Computed values

PBE0 run on monoclinic O₂Zr (P2₁/c), O-site C complexed with an O vacancy (C_{O}–V_{O}) (remark: C_O–v_O(+8) is lower with its parts further apart; the host may rearrange around C_O–v_O(+8); C_O–v_O(+8) may not be converged; C_O(+6) may not be converged) finished: binding energy (positive if they attract) (C_O(+6) + v_O(+2) → C_O–v_O(+8)) = -2.09 eV
HSE06 run on diamond-cubic Ge (Fd3̄m), substitutional B impurity complexed with a substitutional Bi impurity (B_{Ge}–Bi_{Ge}) finished: binding energy (positive if they attract) (Fermi level at the valence band's top) = 0.41 eV, binding energy (positive if they attract) (Fermi level at mid-gap) = 0.41 eV, binding energy (positive if they attract) (Fermi level at the conduction band's bottom) = 0.41 eV, binding energy (positive if they attract) (between neutral defects) = 1.16 eV
HSE06 run on monoclinic HfO2 (P21/c), Zr on Hf's site next to a vacancy of Hf (remark: the host may rearrange around Zr_Hf–v_Hf(+1); a lower state of Zr_Hf–v_Hf(+1) may be missing; v_Hf(+1) can rearrange into a lower defect; the host may rearrange around v_Hf(+1); a lower state of v_Hf(+1) may be missing) finished: binding energy (positive if they attract) (Zr_Hf(0) + v_Hf(+1) → Zr_Hf–v_Hf(+1)) = 0.03 eV
r²SCAN run on wurtzite OZn (P6₃mc), Zn-site Ga complexed with O-site N (Ga_{Zn}–N_{O}) finished: binding energy (positive if they attract) (Ga_Zn(+1) + N_O(0) → Ga_Zn–N_O(+1)) = 0.18 eV, binding energy (positive if they attract) (Ga_Zn(+1) + N_O(-1) → Ga_Zn–N_O(0)) = 0.92 eV
r²SCAN run on HfSiO4 (I41/amd), Al on Si's site next to F on O's site (remark: Al_Si–F_O(-2) has rearranged away from the named sites; the host may rearrange around Al_Si–F_O(-2); the host may rearrange around F_O(-1)) finished: binding energy (positive if they attract) (Al_Si(-1) + F_O(-1) → Al_Si–F_O(-2)) = -0.71 eV
r²SCAN run on wurtzite GaN (P63mc), C on Ga's site next to In on Ga's site finished: binding energy (positive if they attract) (C_Ga(+2) + In_Ga(0) → C_Ga–In_Ga(+2)) = 0.48 eV, binding energy (positive if they attract) (C_Ga(+1) + In_Ga(0) → C_Ga–In_Ga(+1)) = 0.22 eV
r²SCAN run on beta-Si3N4 (P63/m), B on Si's site next to Si on N's site (remark: B_Si–Si_N(-2) can rearrange into a lower defect; B_Si–Si_N can rearrange into a lower defect) finished: binding energy (positive if they attract) (B_Si(-1) + Si_N(-1) → B_Si–Si_N(-2)) = 0.24 eV
PBE0 run on bixbyite In2O3 (Ia-3), Hf on In's site next to Mo on In's site (remark: Hf_In–Mo_In(+4) may not be converged) finished: binding energy (positive if they attract) (Hf_In(+1) + Mo_In(+3) → Hf_In–Mo_In(+4)) = -0.93 eV
HSE06 run on sapphire (Al₂O₃), O-site C complexed with a H interstitial (C_{O}–Hᵢ) finished: binding energy (positive if they attract) (between neutral defects) = 4.88 eV
PBE0 run on wurtzite AlN, Al-site Y complexed with Al-site Zn (Y_{Al}–Zn_{Al}) finished: binding energy (positive if they attract) (Y_Al(0) + Zn_Al(+1) → Y_Al–Zn_Al(+1)) = 0.27 eV, binding energy (positive if they attract) (Y_Al(0) + Zn_Al(0) → Y_Al–Zn_Al(0)) = 0.22 eV, binding energy (positive if they attract) (Y_Al(0) + Zn_Al(-1) → Y_Al–Zn_Al(-1)) = 0.04 eV
r²SCAN run on α-OSn, O-site N complexed with a H interstitial (N_{O}–Hᵢ) finished: binding energy (positive if they attract) (N_O(-1) + H_i(+1) → N_O–H_i(0)) = 0.78 eV
r²SCAN run on rutile O₂Sn (P4₂/mnm), Sn-site Ta complexed with a Sn vacancy (Ta_{Sn}–V_{Sn}) (remark: the host may rearrange around Ta_Sn–v_Sn(0); Ta_Sn–v_Sn can rearrange into a lower defect; the host may rearrange around v_Sn(-1); v_Sn can rearrange into a lower defect) finished: binding energy (positive if they attract) (Ta_Sn(+1) + v_Sn(-1) → Ta_Sn–v_Sn(0)) = 2.01 eV